ZrCu3 [P63/mmc], (0001) surface, 10.4 Å film | DFT (PBEsol) | surface energy 1.91 J/m2
Ca3AuSn3Ge2 [P31m] | SCAN | density of states within about 0.4 eV of the Fermi level 0.374 states/eV per atom
V3Mo2Rh [P4/mmm], neutral Mo vacancy, 24-atom supercell, elemental reference states | DFT (PBEsol) | formation energy 3.18 eV
Ir2Pt [P-3m1] | DFT (r2SCAN) | density of states within about 0.4 eV of the Fermi level 1.119 states/eV per atom